Simulation summary

Calculations on the reaction Hf(NEtMe)4 → Hf(NEtMe)3* + NEtMe* (Hf(NEtMe)4 = tetrakis(ethylmethylamido)hafnium) on clean Co(0001) surface (surface cell area 1.47 nm²) with r2SCAN+rVV10 (remark: not checked against measurements) yield a reaction energy (from the separated reactants to the adsorbed products, with the surface annealed) of -3.05 eV.
With optB88-vdW//r2SCAN+rVV10, we obtain for the reaction [C6H6N]* + Ta(NMe2)5 → NMe2* + [C6H6N]Ta(NMe2)4* (Ta(NMe2)5 = pentakis(dimethylamido)tantalum) at a full inhibitor layer of aniline (bound by aniline → C6H6N* + ½ H2; 2.7 per nm²), less one molecule per cell, on bare W(110) (1.48 nm² cell) (remark: not checked against measurements) a reaction energy (from the separated reactants to the adsorbed products) of -0.89 eV.
With r2SCAN+rVV10, we obtain for the reaction [C6H5N]H* + MoO2Cl2 → [C6H5N]MoO2Cl* + HCl at a full inhibitor layer of aniline (bound by aniline → C6H6N* + H*; 1.7 per nm²), less one molecule per cell, on bare a-HfO2 (surface cell area 1.19 nm²) (remark: not checked against measurements; one patch of a glass that a learned potential made; the reference layer relaxed to a lower form) a reaction energy (from the separated reactants to the separated products) of -0.85 eV.
Calculations on the reaction [C4H9S]* + Ru(tmm)(CO)3 → [C4H9S]Ru(tmm)(CO)2* + CO (Ru(tmm)(CO)3 = tricarbonyl(trimethylenemethane)ruthenium) at a full inhibitor layer of butanethiol (bound by BuSH → C4H9S* + H*; 2.5 per nm²), less one molecule per cell, on TiC(100) (clean surface) (10 Pa gas pressure, 1.21 nm² cell) with transition-state theory on r2SCAN+rVV10 (remark: not checked against measurements; with estimated vibrations) yield a log10 of the net rate per site in s⁻¹, ignoring competing reactions (150 °C) of -10.4, a log10 of the net rate per site in s⁻¹, ignoring competing reactions (250 °C) of -6.1 and a log10 of the net rate per site in s⁻¹, ignoring competing reactions (350 °C) of -5.2.
With r2SCAN+rVV10, we obtain for butanethiol adsorbed on pristine cubic TaN(100), distorted (surface cell area 1.54 nm²) (remark: a structure isn't fully relaxed; the ideal slab's distortion is peculiar to this cell) a shortest distance from the molecule's S to the surface's Ta of 2.63 Å and a net Bader charge of the adsorbed molecule of -0.03 e.
With transition-state theory on optB88-vdW//r2SCAN+rVV10, we obtain for the reaction HfCp(NMe2)3 → C11H22HfN3* + H* (by C-H scission; HfCp(NMe2)3 = (cyclopentadienyl)tris(dimethylamido)hafnium) at a full inhibitor layer of butyl(dimethylamino)dimethylsilane (bound by SiMe2(nBu)(NMe2) → SiC8H20N* + ½ H2; 1.9 per nm²) on clean Ru(0001) surface (10 Pa gas pressure, 1.57 nm² cell) (remark: not checked against measurements; a product has no bond to the surface, and might desorb; assumes that the H is carried off; the inhibitors move aside, over an unknown barrier; with estimated vibrations) a log10 of the net rate per site in s⁻¹, ignoring competing reactions (150 °C) of -9.4, a log10 of the net rate per site in s⁻¹, ignoring competing reactions (250 °C) of -8.9 and a log10 of the net rate per site in s⁻¹, ignoring competing reactions (350 °C) of -8.6.
Calculations on tricarbonyl(trimethylenemethane)ruthenium adsorbed on a full inhibitor layer of (dimethylamino)trimethylsilane (bound by SiMe3(NMe2) + H* → SiC3H9* + C2H7N; 2.5 per nm²), less one molecule per cell, on SiO2(101) (α-cristobalite, 4.9 single SiOH/nm²) (10 Pa gas pressure, 1.63 nm² cell) with transition-state theory on ωB97M-V//r2SCAN+rVV10 (remark: not checked against measurements; with estimated vibrations) yield a log10 of the equilibrium fractional coverage by the intact molecule, ignoring reactions (250 °C) of -6.8.
With transition-state theory on rev-vdW-DF2//r2SCAN+rVV10, we obtain for the reaction Mo(PhEt)(PhEt·H)* + H2 → MoH(PhEt)* + PhEt·H2 on amorphous Ta2O5 with 4.7 OH per nm², carrying the product of O-H* + Mo(PhEt)2 → O-Mo(PhEt)(PhEt·H)* (1.27 nm² cell, gas at 10 Pa) (remark: not checked against measurements; a lower path may exist; a structure isn't fully relaxed; includes a rearrangement of the surface; one patch of a glass that a learned potential made; the precursor's own reaction is doubtful; the reference surface isn't in its lowest form; the saddle may be that of another motion; the slab has a lower form; the surface rearranged as it relaxed) a Arrhenius activation energy of the reaction from the adsorbed state (250 °C) of 1.03 eV and a log10 of the rate constant of the reaction from the adsorbed state in s⁻¹ (250 °C) of 3.4.
Calculations on the reaction O-H* + Ru(EtCp)2 → O-Ru(EtCp)* + EtCpH (Ru(EtCp)2 = bis(ethylcyclopentadienyl)ruthenium) at a full inhibitor layer of aniline (bound by aniline + OH* → C6H6N* + H2O; 2.7 per nm²), less one molecule per cell, on a-MoO3 surface (4.1 OH nm⁻²) representing the native oxide of molybdenum (surface cell area 1.46 nm²) with r2SCAN+rVV10 (remark: an unconfirmed saddle; one patch of a glass that a learned potential made) yield a reacting H-C distance at the transition state of 2.28 Å, a reacting Ru-O distance at the transition state of 3.20 Å, a reacting O-H distance at the transition state of 1.46 Å, a reacting Ru-C distance at the transition state (shortest of 5) of 2.19 Å and a reacting Ru-C distance at the transition state (longest of 5) of 2.22 Å.
Calculations on (1,3-cyclohexadiene)(p-cymene)ruthenium adsorbed on a full inhibitor layer of acetic acid (bound by AcOH → C2H3O2* + ½ H2; 5.6 per nm²) on bare TiN(100) (1.78 nm² cell) with r2SCAN+rVV10 (remark: not checked against measurements) yield a molecular adsorption energy (negative if bound) of -0.68 eV.
With transition-state theory on HSE06-D3(BJ)//r2SCAN+rVV10, we obtain for the reaction Ru(tmm)(CO)3 → RuC7H6O3* (in which the surface's O-H bond parts; Ru(tmm)(CO)3 = tricarbonyl(trimethylenemethane)ruthenium) at a full inhibitor layer of (dimethylamino)trimethylsilane (bound by SiMe3(NMe2) + H* → SiC3H9* + C2H7N; 2.8 per nm²), less one molecule per cell, on hydroxylated (0001) surface of wurtzite ZnO with 5.6 bridging OH groups per nm² (10 Pa gas pressure, 1.44 nm² cell) (remark: not checked against measurements; other bonds change too; the polar slab has an unscreened field; the product can fall back, so it assumes a further step that takes 1 s; with estimated vibrations) a log10 of the net rate per site in s⁻¹, ignoring competing reactions (150 °C) of -1.8, a log10 of the net rate per site in s⁻¹, ignoring competing reactions (250 °C) of -4.3 and a log10 of the net rate per site in s⁻¹, ignoring competing reactions (350 °C) of -6.1.
With transition-state theory on HSE06-D3(BJ)//r2SCAN+rVV10, we obtain for H2 adsorbed on Cu2O(100) with 5.6 bridging OH per nm² (a model of copper's native oxide), carrying the product of MoCp2H2 → MoH(C5H5)2* + H* (1.43 nm² cell) (remark: not checked against measurements) a Arrhenius activation energy of molecular desorption (250 °C) of 0.03 eV, a log10 of the rate constant of molecular desorption in s⁻¹ (150 °C) of 12.0, a log10 of the rate constant of molecular desorption in s⁻¹ (250 °C) of 12.1, a log10 of the rate constant of molecular desorption in s⁻¹ (350 °C) of 12.2 and a log10 of the rate constant of molecular desorption in s⁻¹ (450 °C) of 12.2.
With transition-state theory on r2SCAN+rVV10, we obtain for the reaction Ru(tmm)(CO)3 → C7H5O3Ru* + H* (by C-H scission, and then H2O leaves to the gas; Ru(tmm)(CO)3 = tricarbonyl(trimethylenemethane)ruthenium) at a full inhibitor layer of ethanol (bound by EtOH + OH* → C2H5O* + H2O; 5.7 per nm²), less one molecule per cell, on wz-CoO(0001) with 5.7 bridging OH nm⁻², as a model of the native oxide on cobalt (10 Pa gas pressure, 1.40 nm² cell) (remark: not checked against measurements; from a constrained structure, not a true saddle; other bonds change too; the inhibitors move aside, over an unknown barrier; with estimated vibrations) a log10 of the net rate per site in s⁻¹, ignoring competing reactions (150 °C) of -21.0, a log10 of the net rate per site in s⁻¹, ignoring competing reactions (250 °C) of -17.0 and a log10 of the net rate per site in s⁻¹, ignoring competing reactions (350 °C) of -14.3.
Calculations on the initial uptake of SiHCl3 with no inhibitor on hydrogen-terminated germanium (100) (2×1, one hydrogen per dimer atom) compared to amorphous SiO2 with 4.1 OH groups per square nanometer (P_prec = 10 Pa) with transition-state theory on HSE06-D3(BJ)//r2SCAN+rVV10 (no better than guessing on published processes) (remark: r2SCAN+rVV10 missed its lab check on sticking probabilities; first steps on ideal surfaces, not a film's selectivity; one patch of a glass that a learned potential made; the limits are for a further step that takes 1 s or no time; the slab has a lower form; this approach missed its lab check on selectivity; uptake on SiO2 may be too low) yield a lower limit of log10 of the uptake rate on H-terminated Ge over that on SiO2 (400 °C) of -6.2, a lower limit of log10 of the uptake rate on H-terminated Ge over that on SiO2 (500 °C) of -5.2, a lower limit of log10 of the uptake rate on H-terminated Ge over that on SiO2 (600 °C) of -4.3, a upper limit of log10 of the uptake rate on H-terminated Ge over that on SiO2 (400 °C) of -4.0, a upper limit of log10 of the uptake rate on H-terminated Ge over that on SiO2 (500 °C) of -3.2 and a upper limit of log10 of the uptake rate on H-terminated Ge over that on SiO2 (600 °C) of -2.6.
Calculations on the reaction Si2Cl6 → Si(SiCl3)Cl2* + Cl* at a full inhibitor layer of aniline (bound by aniline → C6H6N* + ½ H2; 5.4 per nm²), less one molecule per cell, on clean Cu(111) surface (10 Pa gas pressure, 1.48 nm² cell) with transition-state theory on r2SCAN+rVV10 (remark: not checked against measurements; with estimated vibrations) yield a Arrhenius activation energy of the reaction from the adsorbed state (400 °C) of 1.88 eV, a log10 of the prefactor of the reaction from the adsorbed state in s⁻¹ (400 °C) of 13.0, a log10 of the rate constant of the reaction from the adsorbed state in s⁻¹ (400 °C) of -1.0, a log10 of the reverse rate constant in s⁻¹ (400 °C) of -2.2 and a log10 of the forward rate per site in s⁻¹, ignoring the reverse reaction (400 °C) of -11.6.
Calculations on the reaction O-[C3H9Si]* + Ru(EtCp)2 → O-Ru(EtCp)* + [C3H9Si]EtCp (Ru(EtCp)2 = bis(ethylcyclopentadienyl)ruthenium) at a full inhibitor layer of (dimethylamino)trimethylsilane (bound by SiMe3(NMe2) + H* → SiC3H9* + C2H7N; 2.3 per nm²), less one molecule per cell, on hydroxylated rutile SnO2(110), with 4.7 terminal OH and 4.7 bridging OH per nm² (1.29 nm² cell) with r2SCAN+rVV10 (remark: not checked against measurements; a higher saddle may lie on the way; from a constrained structure, not a true saddle; may be too low, as electrons probably enter the slab's coarsely sampled conduction band; sensitive to the slab's thickness; the true top may be higher) yield a transition-state energy (relative to the separated reactants) of 2.79 eV.
Calculations on diethylzinc adsorbed on a full inhibitor layer of (dimethylamino)trimethylsilane (bound by SiMe3(NMe2) + H* → SiC3H9* + C2H7N; 2.7 per nm²), less one molecule per cell, on a-Al2O3 (7.2 OH/nm²) (surface cell area 1.11 nm²) with rev-vdW-DF2//r2SCAN+rVV10 (remark: not checked against measurements; one patch of a glass that a learned potential made; the slab has a lower form) yield a molecular adsorption energy (negative if bound) of -0.97 eV.
Calculations on the reaction HfCl4 → HfCl3* + Cl* at a full inhibitor layer of aniline (bound by aniline → aniline*; 1.3 per nm²), less one molecule per cell, on clean Ir(111) surface (surface cell area 1.59 nm²) with rev-vdW-DF2//r2SCAN+rVV10 (remark: not checked against measurements) yield a transition-state energy (relative to the separated reactants) of -1.49 eV, an activation barrier (from the adsorbed state) of 0.49 eV, a shift of the transition-state energy by the inhibitor (inhibited less uninhibited surface, each at its best site) of -0.19 eV and a reaction energy (from the separated reactants to the adsorbed products) of -1.70 eV.
Calculations on the reaction Ru(tmm)(CO)3 → Ru(tmm)(CO)2* + CO (Ru(tmm)(CO)3 = tricarbonyl(trimethylenemethane)ruthenium) on 4H-SiC(0001) slab with every top-layer silicon atom terminated by one hydrogen atom (10 Pa gas pressure, 0.98 nm² cell) with transition-state theory on HSE06-D3(BJ)//r2SCAN+rVV10 (remark: r2SCAN+rVV10 missed its lab check on sticking probabilities; on the hexagonally stacked one of this polytype's two terraces) yield a Arrhenius activation energy of the reaction from the adsorbed state (250 °C) of 1.88 eV, a log10 of the rate constant of the reaction from the adsorbed state in s⁻¹ (250 °C) of -4.1, a log10 of the reverse rate constant in s⁻¹ (250 °C) of 4.8 and a log10 of the reaction probability per collision (250 °C) of -17.5.
With transition-state theory on rev-vdW-DF2//r2SCAN+rVV10, we obtain for the reaction C3H9Si* → CH3* + C2H6Si* at a full inhibitor layer of (dimethylamino)trimethylsilane (bound by SiMe3(NMe2) → SiC3H9* + C2H6N*; 1.3 per nm²) on bare C54-phase TiSi2(001) (surface cell area 1.57 nm²) (remark: r2SCAN+rVV10 missed its lab check on layers' densities and losses; the slab has a lower form; with estimated vibrations) a Arrhenius activation energy of the forward reaction (250 °C) of 0.95 eV, a log10 of the rate constant of the forward reaction in s⁻¹ (250 °C) of 4.4 and a log10 of the forward rate per site in s⁻¹, ignoring the reverse reaction (250 °C) of 4.4.
With RPBE//r2SCAN+rVV10, we obtain for the reaction Hf(NEtMe)4 → Hf(NEtMe)3* + NEtMe* (Hf(NEtMe)4 = tetrakis(ethylmethylamido)hafnium) on Mo(110) with a (2×1) array of threefold-coordinated O adatoms at a coverage of 0.5 ML (surface cell area 1.12 nm²) (remark: not checked against measurements) a reaction energy (from the separated reactants to the adsorbed products) of 1.72 eV.
With transition-state theory on optB88-vdW//r2SCAN+rVV10, we obtain for the reaction [C2H5O]* + MoCl5 → Cl* + [C2H5O]MoCl4 at a full inhibitor layer of ethanol (bound by EtOH + OH* → C2H5O* + H2O; 4.5 per nm²) on hydroxylated m-ZrO2(-111) with 4.5 bridging OH/nm² (10 Pa gas pressure, 1.33 nm² cell) (remark: not checked against measurements; in the adsorbed product the ligand only bridges to the surface; with estimated vibrations) a Arrhenius activation energy of desorption of the gaseous product (400 °C) of 1.43 eV and a log10 of the rate constant of desorption of the gaseous product in s⁻¹ (400 °C) of 8.6.
Calculations on the reaction Ru(dmbd)(CO)3 → Ru(dmbd)(CO)2* + CO (Ru(dmbd)(CO)3 = tricarbonyl(2,3-dimethylbutadiene)ruthenium) on 2×1 reconstruction of Si(100) with one OH and one H coadsorbed on each dimer and OH at the same end of every dimer in a row (surface cell area 1.18 nm²) with r2SCAN+rVV10 (remark: not checked against measurements) yield a reaction energy (from the separated reactants to the adsorbed products) of 0.79 eV, a reaction energy (from the separated reactants to the separated products) of 0.91 eV and a desorption energy of the gaseous product of 0.12 eV.
Calculations on the initial uptake of tetrakis(dimethylamido)hafnium with no inhibitor on hydrogen-terminated germanium (100) (2×1, one hydrogen per dimer atom) compared to amorphous HfO2 with 6.7 OH groups per square nanometer (P_prec = 10 Pa) with transition-state theory on ωB97M-V//r2SCAN+rVV10 (no better than guessing on published processes) (remark: r2SCAN+rVV10 missed its lab check on sticking probabilities; first steps on ideal surfaces, not a film's selectivity; one patch of a glass that a learned potential made; this approach missed its lab check on selectivity) yield a log10 of the uptake rate on H-terminated Ge over that on HfO2 (150 °C) of -4.3, a log10 of the uptake rate on H-terminated Ge over that on HfO2 (250 °C) of -4.7 and a log10 of the uptake rate on H-terminated Ge over that on HfO2 (350 °C) of -5.0.
Calculations on the reaction C5H14NSi* → CH2* + C4H12NSi* at a full inhibitor layer of (dimethylamino)trimethylsilane (bound by SiMe3(NMe2) → SiC5H14N* + ½ H2; 1.8 per nm²) on bare Pt(111) (1.67 nm² cell) with transition-state theory on rev-vdW-DF2//r2SCAN+rVV10 (remark: r2SCAN+rVV10 missed its lab check on layers' densities and losses; the products may lie far above their lowest places; with estimated vibrations) yield a log10 of the reverse rate constant in s⁻¹ (250 °C) of 6.5.
With transition-state theory on rev-vdW-DF2//r2SCAN+rVV10, we obtain for the reaction O-H* + Mo(NtBu)2(NMe2)2 → O-Mo(NtBu)2(NMe2)* + HNMe2 (Mo(NtBu)2(NMe2)2 = bis(tert-butylimido)bis(dimethylamido)molybdenum) on OH-terminated disordered RuO2 layer on Ru(0001) at 3.8 OH/nm², modelling native ruthenium oxide (10 Pa gas pressure, 1.57 nm² cell) (remark: this method missed its lab check on sticking probabilities; a lower path may exist; includes a change of the surface's moments; its electronic state is in doubt; one patch of a glass that a learned potential made) a Arrhenius activation energy of the reaction from the adsorbed state (250 °C) of 0.66 eV and a log10 of the rate constant of the reaction from the adsorbed state in s⁻¹ (250 °C) of 6.4.
With transition-state theory on rev-vdW-DF2//r2SCAN+rVV10, we obtain for the reaction Ru(tmm)(CO)3 → Ru(tmm)(CO)2* + CO (Ru(tmm)(CO)3 = tricarbonyl(trimethylenemethane)ruthenium) on (0001)-oriented β-Si3N4 surface functionalized with chlorine at 6.0 atoms/nm² and NH at 6.0 groups/nm² (10 Pa gas pressure, 1.50 nm² cell) (remark: this method missed its lab check on sticking probabilities) a Arrhenius activation energy of the reaction from the adsorbed state (250 °C) of 1.82 eV, a log10 of the rate constant of the reaction from the adsorbed state in s⁻¹ (250 °C) of -3.8, a log10 of the reverse rate constant in s⁻¹ (250 °C) of 10.0 and a log10 of the reaction probability per collision (250 °C) of -18.6.